hexagonal UPdSn (space group #194), V_U^{0}, 36-atom cell by SOGGA11 → density of states within about 0.4 eV of the Fermi level 1.595 states/eV per atom, spin polarisation near the Fermi level 31.58 %, net spin moment of the cell 23.21 μB, largest spin moment on one atom 2.131 μB
orthorhombic MgNiIn (space group #62) by rMS-RPBEl → density of states within about 0.4 eV of the Fermi level 0.481 states/eV per atom
triclinic AlFe9Si6 (space group #1), middle pair by DFT (r2SCAN) → density of states within about 0.4 eV of the Fermi level 0.588 states/eV per atom, spin polarisation near the Fermi level -47.54 %, largest spin moment on one atom 2.316 μB
TaIrSi (space group Pnma), Ag substituting for Ta, 25% Ag by DFT (PBEsol) → density of states within about 0.4 eV of the Fermi level 0.528 states/eV per atom
Ca8Sb5P (space group I-4) by TASK → density of states within about 0.4 eV of the Fermi level 0.524 states/eV per atom
tetragonal ScNi2Ag (space group #123), Lu_Sc, 12.5% Lu by v2-sregTM (remark: doubtful: differences from other cells or methods may come from unequal k-meshes, smearings or other settings) → density of states within about 0.4 eV of the Fermi level 0.422 states/eV per atom
trigonal PdAu2Cu4Sn5 (space group #156) by HSE12s → density of states within about 0.4 eV of the Fermi level 0.335 states/eV per atom
tetragonal MgCdHg2Se4 (space group #99) by LAK → density of states within about 0.4 eV of the Fermi level 0.310 states/eV per atom
Hf6CuZn5 (space group Immm) by HSE03 → density of states within about 0.4 eV of the Fermi level 0.505 states/eV per atom
trigonal Sn2S3Te (space group #156), Se_S (site 3 of 6), 1 in 18 by r2SCAN+D3(BJ) → density of states within about 0.4 eV of the Fermi level 0.206 states/eV per atom
orthorhombic MgHf3N (space group #63) by DFT (LDA) → density of states within about 0.4 eV of the Fermi level 0.613 states/eV per atom
monoclinic Hf3Pt2PdZnIn2 (space group #8), Pd_Hf^{0} (6-fold site), 27-atom cell by hybrid DFT (HSE06) (remark: doubtful: a label or description may not fit the structure that was computed) → density of states within about 0.4 eV of the Fermi level 0.394 states/eV per atom